DFT results

Within AM05, TaVCu6Zn4 in I4/mmm (at 5 GPa) is found to have a calculated band gap Eg of 0.00 eV.
In2Li2Se3Te in C2 was studied in PET-OMAD-S+D3(BJ) (machine-learned potential), where its formation energy equals -0.73 eV per atom.